First-principles data

PBE0-D3(BJ) on r2SCAN+rVV10 geometries gives the reaction Si-O + NH3 → Si-NH2 + H-O of one molecule with one Si-O bond in organosilicate glass (SiCOH) with CH3/Si = 1 (Si22C22O33H66 model) (a single 1.63 Å bond, picked for its low TS energy, between the attacked Si (bound to 3 O, 1 C) and the leaving O (bound to 2 Si, bond angle 140°)) (remark: barely checked against measurements; the glass is a bond-switching model; other bonds change too; probably about 0.2 eV too low, to judge by coupled cluster on molecules) an activation barrier (from the molecule's lowest state beside the bond) of 0.92 eV.
rev-vdW-DF2//r2SCAN+rVV10 predicts that the reaction SiHCl3 → SiHCl2* + Cl* on a-Al2O3 (7.2 OH/nm²) (lateral cell area: 1.11 nm²) (remark: r2SCAN+rVV10 missed its lab check on barriers; includes a surface proton's move; one patch of a glass that a learned potential made; other bonds change too; the slab has a lower form) has an activation barrier (from the adsorbed state) of 0.26 eV.
ωB97M-V//r2SCAN+rVV10 gives the reaction OMe* + BuSH → SBu* + MeOH (BuSH = butanethiol) on alpha-cristobalite SiO2(101) with 4.9 surface OCH3 sites/nm² (lateral cell area: 1.63 nm²) (remark: r2SCAN+rVV10 missed its lab check on barriers) an activation barrier (from the adsorbed state) of 1.93 eV and a transition-state energy (relative to the separated reactants) of 1.39 eV.
HSE06-D3(BJ)//r2SCAN+rVV10 predicts that the etch step (*Ge)2(*GeH)GeH + H2O(g) → (*Ge)2GeH(OH) + *GeH2 (H2O breaking the Ge-Ge dimer bond) on Ge(100)-2×1 with the dangling bond of every dimer atom saturated by one H (periodic slab with a lateral area of 1.28 nm²) (remark: r2SCAN+rVV10 missed its lab check on barriers) has an activation barrier (from the adsorbed state) of 1.35 eV, a transition-state energy (relative to the separated reactants) of 1.17 eV, a reverse barrier of 1.04 eV and an overall barrier (largest rise from any state to a later one) of 1.35 eV.